Simulation summary

| crystal | space group | system | method | remark | result |
|---|---|---|---|---|---|
| orthorhombic Ca₂Ge | - | electron trapped by its own lattice distortion | r2SCAN meta-GGA | no self-trapped carrier was found | energy gain of the trapped state over the delocalized state 0.00 eV |
| AgBi₂InS₅ | Cmc2₁, orthorhombic | electron trapped by its own lattice distortion | r2SCAN meta-GGA | no self-trapped carrier was found | energy gain of the trapped state over the delocalized state 0.00 eV |
| trigonal SbI₃ | - | electron trapped by its own lattice distortion | r²SCAN+rVV10 | - | energy gain of the trapped state over the delocalized state 0.41 eV; level position below the CBM 1.09 eV; lattice deformation energy 0.68 eV; migration barrier 0.07 eV |
| CaZn3O4 | Cm | self-trapped hole | r2SCAN meta-GGA | - | energy gain of the trapped state over the delocalized state 0.20 eV; energy level above the valence band maximum 0.97 eV; lattice deformation energy 0.77 eV |
| Mg₃HgS₄ | Pmn2₁, orthorhombic | electron trapped by its own lattice distortion | r2SCAN meta-GGA | no self-trapped carrier was found | energy gain of the trapped state over the delocalized state 0.00 eV |
| InSbSe | Cm, monoclinic | hole self-trapping | r²SCAN+rVV10 | no self-trapped carrier was found | energy gain of the trapped state over the delocalized state 0.00 eV |
| SrMgZnF₆ | P3̄1c, trigonal | hole self-trapping | r2SCAN meta-GGA | - | energy gain of the trapped state over the delocalized state 1.64 eV; energy level above the valence band maximum 3.51 eV; lattice deformation energy 1.87 eV; migration barrier 0.64 eV |
| MgSeO₄ | Pnma, orthorhombic | electron trapped by its own lattice distortion | r2SCAN meta-GGA | - | energy gain of the trapped state over the delocalized state 1.25 eV; level position below the CBM 3.31 eV; lattice deformation energy 2.06 eV; migration barrier 0.93 eV |
| rutile ZnF₂ | P4₂/mnm, tetragonal | hole self-trapping | r2SCAN meta-GGA | - | energy gain of the trapped state over the delocalized state 0.93 eV; energy level above the valence band maximum 2.51 eV; lattice deformation energy 1.58 eV; migration barrier 0.34 eV |
| stibioclaudetite (SbAsO₃) | - | electron trapped by its own lattice distortion | r²SCAN+rVV10 | - | energy gain of the trapped state over the delocalized state 0.26 eV; level position below the CBM 1.97 eV; lattice deformation energy 1.71 eV |
| C₁₁H₁₀O₃ | P2₁, monoclinic | electron trapped by its own lattice distortion | r²SCAN+rVV10 | the carrier may be free | energy gain of the trapped state over the delocalized state 0.10 eV; level position below the CBM 0.41 eV; lattice deformation energy 0.31 eV |
| CaAl₂O₄-II | - | hole self-trapping | r2SCAN meta-GGA | - | energy gain of the trapped state over the delocalized state 1.37 eV; energy level above the valence band maximum 3.14 eV; lattice deformation energy 1.77 eV |
| sinoite (Si₂ON₂) | - | hole self-trapping | r2SCAN meta-GGA | - | energy gain of the trapped state over the delocalized state 0.26 eV; energy level above the valence band maximum 1.13 eV; lattice deformation energy 0.87 eV; migration barrier 0.10 eV |
| BaSi6ON8 | Imm2 | self-trapped electron | r2SCAN meta-GGA | the carrier may be free | energy gain of the trapped state over the delocalized state 0.47 eV; level position below the CBM 2.07 eV; lattice deformation energy 1.60 eV; migration barrier 0.47 eV |
| K₃Ag₃As₂ | R3̄m, rhombohedral | electron trapped by its own lattice distortion | r²SCAN+rVV10 | no self-trapped carrier was found | energy gain of the trapped state over the delocalized state 0.00 eV |
| Al₂Sn(BO₃)₂F₂ | I4₁/amd, tetragonal | electron trapped by its own lattice distortion | r2SCAN meta-GGA | - | energy gain of the trapped state over the delocalized state 0.88 eV; level position below the CBM 2.43 eV; lattice deformation energy 1.55 eV |
| larnite (Ca₂SiO₄) | - | hole self-trapping | r2SCAN meta-GGA | - | energy gain of the trapped state over the delocalized state 1.17 eV; energy level above the valence band maximum 2.79 eV; lattice deformation energy 1.62 eV |
| LiTaF₆ | R3̄, rhombohedral | hole self-trapping | r2SCAN meta-GGA | - | energy gain of the trapped state over the delocalized state 2.19 eV; energy level above the valence band maximum 5.08 eV; lattice deformation energy 2.89 eV; migration barrier 0.39 eV |
| Ba₃SrSb₂O₉ | P1̄, triclinic | hole self-trapping | r2SCAN meta-GGA | - | energy gain of the trapped state over the delocalized state 0.89 eV; energy level above the valence band maximum 2.50 eV; lattice deformation energy 1.61 eV |
| BaThBr₆ | Pmma, orthorhombic | hole self-trapping | r²SCAN+rVV10 | - | energy gain of the trapped state over the delocalized state 0.44 eV; energy level above the valence band maximum 1.57 eV; lattice deformation energy 1.13 eV; migration barrier 0.14 eV |
| BaSnF₆ | R3̄, rhombohedral | hole self-trapping | r2SCAN meta-GGA | - | energy gain of the trapped state over the delocalized state 1.67 eV; energy level above the valence band maximum 4.20 eV; lattice deformation energy 2.53 eV |
| HfS₂ | Fd3̄m, cubic | electron trapped by its own lattice distortion | r2SCAN meta-GGA | no self-trapped carrier was found | energy gain of the trapped state over the delocalized state 0.00 eV |
| Na2LuMoO4(PO4) | Ibca | self-trapped electron | r2SCAN meta-GGA | - | energy gain of the trapped state over the delocalized state 1.40 eV; level position below the CBM 3.01 eV; lattice deformation energy 1.61 eV; migration barrier 0.53 eV |
| Rb2Cd(SeO3)2 | R-3m | self-trapped electron | r2SCAN meta-GGA | - | energy gain of the trapped state over the delocalized state 0.82 eV; level position below the CBM 3.33 eV; lattice deformation energy 2.51 eV |